Calculated properties

DFT (PBE) gives a SnSi3(11-20) slab (R3m, No. 160) (8.1 Å film, hydrogen-capped) a slab thickness between the outermost non-H nuclei of 6.376 Å and a shortest distance between non-H atoms of 2.359 Å.
hybrid DFT (HSE06) predicts that FeBi2ScO6 (R3, No. 146) has a theoretical max. energy gap near EF of 3.388 eV, a theoretical E_gap (HOMO-LUMO) of 3.388 eV and a maximum local spin moment of 4.199 Bohr magnetons.
DFT (PBEsol) predicts that a TiHfO4(100) slab (Pmn2_1, No. 31) (7.8 Å film) has a mean nearest-neighbour (NN) spacing of 1.850 Å, a film thickness (nucleus to nucleus) of 6.231 Å and a shortest nearest-neighbor distance of 1.789 Å.
DFT (LDA) predicts that cubic perovskite MnRbF3 has a maximum local spin moment of 4.782 Bohr magnetons.